Calculated properties

HfOs in Pm-3m; r²SCAN; net spin moment: 0.00 μB per atom
Gd5N in C2/m; r²SCAN+rVV10; net spin moment: 0.00 μB per atom
Co25Ru4 in I-43m; r²SCAN; net spin moment: 1.80 μB per atom
Sr16Cr7TiSb8O48 in I4/m; r²SCAN+U (remark: the magnetic order is undecided); net spin moment: 0.28 μB per atom
Li2Mg3 in R-3m; r²SCAN; net spin moment: 0.00 μB per atom
GaHf3N4 in Pm-3m; r²SCAN+rVV10; net spin moment: 0.00 μB per atom
Cu2BeGeS4 in I-42m; r²SCAN; net spin moment: 0.00 μB per atom
Ta2PtSe7 in C2/m; r²SCAN+rVV10; net spin moment: 0.00 μB per atom